DFT results

We ran r²SCAN on Sr2Pd3ZnSn4 [P-4m2] and found that its unscreened Drude plasma frequency ħω_p is 4.97 eV, its lowest unscreened intraband plasma energy over electric-field directions is 3.83 eV, its lowest plasmon excitation energy is 11.91 eV, its plasmonic figure of merit −ε′/ε″ at 633 nm is 0.62, its solar absorptance α_s (opaque) is 36 % and its visible transmittance T_vis at a film thickness of 10 nm is 39 %.
When AuSn2Sb2 [Pbam] is calculated with r²SCAN+rVV10, the unscreened Drude plasma frequency ħω_p is 6.09 eV, the lowest unscreened intraband plasma energy over electric-field directions is 5.06 eV, the lowest plasmon excitation energy is 14.08 eV, the plasmonic figure of merit −ε′/ε″ at 633 nm is 0.65, the solar absorptance α_s (opaque) is 24 % and the visible transmittance T_vis at a film thickness of 10 nm is 13 %.
We ran r²SCAN on W2Mo3 [I4/mmm] and found that its unscreened Drude plasma frequency ħω_p is 7.80 eV, its lowest unscreened intraband plasma energy over electric-field directions is 7.66 eV, its lowest plasmon excitation energy is 10.62 eV, its solar absorptance α_s (opaque) is 36 %, its visible transmittance T_vis at a film thickness of 10 nm is 16 % and its width of the hyperbolic region is 0.00 eV.
We ran r²SCAN on La4Al5Br2 [Cmmm] and found that its unscreened Drude plasma frequency ħω_p is 1.82 eV, its lowest unscreened intraband plasma energy over electric-field directions is 1.48 eV, its lowest plasmon excitation energy is 11.63 eV, its solar absorptance α_s (opaque) is 53 %, its visible transmittance T_vis at a film thickness of 10 nm is 35 % and its width of the hyperbolic region is 0.00 eV.